Calculated properties

Crystal; Symmetry; System; Theory; Remark; Result
m-HfO2; -; gold replacing hafnium, charge -2, spin 1/2, about C1 symmetry, nucleus: O with 4 Hf at 2.10 to 2.29 Å, 4.47 Å from the atom with the most spin; r²SCAN on HSE06 geometries; in a test radical the isotropic part was over 25% off the all-electron value; "isotropic ¹⁷O hyperfine coupling a -6.63 MHz; axial ¹⁷O hyperfine coupling b (A∥ = a + 2b) -1.99 MHz"
insertion reaction SiHCl3 + SiH2 → SiH2ClSiHCl2 in the gas phase; -; -; ωB97X-D3(BJ); -; "activation entropy at 298 K and 1 bar (from separated reactants, singlet path) -148.5 J/(mol K); zero-point contribution to the activation enthalpy (from separated reactants, singlet path) 9.1 kJ/mol"
Si3N4(0001) (β phase, NH2: 6.0 nm⁻², NH: 6.0 nm⁻²); -; "N atom (in NH; bonded to H, and to N and Si of the surface) of reacted NH (turned into H3N2 (with NH2 from the slab, on Si)), surface concentration Γ = 0.67 nm⁻²"; PBEsol ΔSCF on r²SCAN+rVV10 geometries; "its lab check passed, but had no case like this; other products may be lower"; "core-level N 1s binding energy (from the vacuum level of the adsorbate-free surface, calibrated to one measured line) 402.76 eV; core-level N 1s binding-energy shift (relative to the substrate's own line) 2.20 eV"
TaN; #187; silver diffusing by the vacancy mechanism, substitutional on the N site, paired with V_N; RPBE on r²SCAN geometries; "not checked against measurements; may not be converged with the cell's size; the host rearranges differently round the pair and the lone vacancy"; solute-vacancy binding energy (positive if they attract) 1.05 eV
a-InGaZnO (In:Ga:Zn = 1:1:4); -; "O atom (of a hydroxyl; neighbours Ga at 1.92 Å (which has 4 O), Zn at 2.09 Å (4 O), Zn at 2.14 Å (4 O); H at 1.004 Å; 1.0 Å from the defect) at interstitial H (charge +1; as a hydroxyl; nearest metals Ga at 2.5 Å, Zn at 2.5 Å, Zn at 2.5 Å, Zn at 2.6 Å and Zn at 2.9 Å)"; LAK ΔSCF on r²SCAN geometries; "a learned potential made the glass; without the cell's charged background, about 0.2 eV higher per unit of positive charge"; core-level O 1s binding-energy shift (relative to its element's mean in the defect-free film) 2.21 eV
SiO2(101) surface (α-cristobalite) bearing 4.9 OH/nm² as single silanols; -; "reaction O-SiH3* + O3 → O-SiH2(OOOH)* (oxidant's insertion; following O-H* + SiH3(NiPr2) → O-SiH3* + HNiPr2; the grafted Si is bonded to one O of the surface), 1.63 nm² supercell"; r²SCAN+rVV10; not checked against measurements; "adsorption energy before reaction (negative if bound) -0.31 eV; reaction energy (from the separated reactants to the product) -3.98 eV"
HF adsorbed on Ru(0001) precovered with 9.8 F per nm²; -; 1.02 nm² cell; optB88-vdW//rev-vdW-DF2; "the same calculation in rev-vdW-DF2 missed its lab check on clean surfaces; an adsorbed state may be short-lived; it binds differently on the clean surface"; change in adsorption energy from the clean surface (positive if weaker) -0.53 eV
c-Si; -; substitutional magnesium impurity, charge 0, spin 1, about C3v symmetry, nucleus: Si with 4 Si at 2.34 to 2.36 Å, 3.69 Å from the atom with the most spin, mean of 3 alike; r²SCAN on HSE06 geometries; -; net spin on the atom (in its Voronoi cell) 0.026 electrons